How well do first-principles methods describe orthorhombic YbFeO3?

### Net moment
| source | value | notes |
|---|---|---|
| lab | 0.009 μB | saturation moment per atom, orthoferrite, in a saturating field, weak ferromagnetic moment of canted antiferromagnet |
| hybrid DFT (HSE06) | 1.2 μB/atom | calculated |